First-principles data

HSE06@PBE gives Hf₃S₈Zr (space group I4̄2m) a theoretical band-gap energy of 2.06 eV.